DFT results

ordered Hf0.75Zr0.25O2 [P-4m2], biaxial ε∥ = +2.4%, (001) plane
functional: MS2
remark: doubtful
orientationally averaged effective hole mass (harmonic average): 1.387 m_e

CeSrO3 [P3m1], biaxial ε∥ = -1%, (0001) plane
functional: r²SCAN
orientationally averaged effective hole mass (harmonic average): 3.268 m_e
strain energy: 2.374 meV atom⁻¹
average in-plane stress (tensile positive): -2.518 GPa

Ge3N4 [I-43d], +1.5% biaxial strain in the (111) plane
functional: PBEsol
orientationally averaged effective hole mass (harmonic average): 1.418 m_e
strain energy: 6.575 meV atom⁻¹
average in-plane stress (tensile positive): 6.351 GPa

MoS2, sheet, +1% uniaxial strain along a shortest lattice vector, other dimensions held
functional: LDA
remark: doubtful
orientationally averaged effective hole mass (harmonic average): 2.777 m_e